orthorhombic BaS3V (space group Cmc21) by r2SCAN -> theoretical density 4.05 g cm⁻³, energy relative to competing phases 15 meV/atom, energy of cohesion 4.77 eV per atom; vs experimental value: BaS3V (hexagonal, P63/mmc): density 4.28 g/cm³ (X-ray diffraction)
IrNiO6Sr2 (space group R-3) by r2SCAN+U -> theoretical density 7.12 g cm⁻³, energy relative to competing phases -39 meV/atom
Tl2NiF6 (space group Fm-3m) by r2SCAN -> theoretical density 6.41 g cm⁻³, energy relative to competing phases 146 meV/atom, energy of cohesion 3.52 eV per atom
Hf4O11Pr2 (space group C2) by PBE -> theoretical density 8.80 g cm⁻³, energy relative to competing phases 96 meV/atom